DFT results

Q: What does DFT-LDA give for CaSO in Imm2, No. 44 (remark: doubtful: the cell and its end members may not have kept one structure)?
A: The mixing energy relative to CaO$_{2}$ and CaS$_{2}$ in the Immm structure is -88.23 meV atom⁻¹.